Within an optimally tuned hybrid (PBE-based, with a spin-orbit correction), NbAs3O8 (Pc) is found to have a calculated difference between the minimum direct gap and the fundamental gap with the optimally tuned hybrid functional of 0.39 eV.
Within an optimally tuned hybrid (PBE-based, with a spin-orbit correction), AgGa5S8 (P-42m) is found to have a calculated difference between the minimum direct gap and the fundamental gap with the optimally tuned hybrid functional of 0.26 eV.
Within an optimally tuned hybrid (PBE-based, with a spin-orbit correction), Mg2CdS3 (Fdd2) is found to have a calculated difference between the minimum direct gap and the fundamental gap with the optimally tuned hybrid functional of 0.00 eV.
Within an optimally tuned hybrid (PBE-based, with a spin-orbit correction), PbZrO4 (P2/c) is found to have a calculated difference between the minimum direct gap and the fundamental gap with the optimally tuned hybrid functional of 0.16 eV.